Computed values

solid Ga2I6, molecular crystal, space group P21/c, 2 formula units per primitive cell by r2SCAN-D4//rev-vdW-DF2 (remark: the same calculation in rev-vdW-DF2 missed its lab check on differences between like compounds; melting and decomposition are ignored) → log10 of the vapor pressure in Pa at 25 °C -0.5, log10 of the vapor pressure in Pa at 100 °C 2.6, log10 of the vapor pressure in Pa at 150 °C 4.1, log10 of the vapor pressure in Pa at 200 °C 5.3, T_subl at p_sat = 1 Torr 359 K
amorphous Al₂O₃ surface with F at an areal density of 7.2 atoms/nm², surface Al atom (bonded to 2 F and O, and to 2 F of the adsorbate; level with the adsorbate-free surface's top heavy atom) beside reacted MoF6 (turned into F6MoO (with O from the slab, on Al)), adsorbed at an areal density of 0.90/nm² by r2SCAN ΔSCF on r2SCAN+rVV10 geometries (remark: its lab check passed, but had no case like this; one small patch, and a learned potential made the glass; the surface is metastable, as it has a lower form; its calibration, in a metal, may not carry over; other products may be lower) → Al 2p3/2 BE (vs. E_vac of the adsorbate-free surface, one-point calibration to experiment) 81.79 eV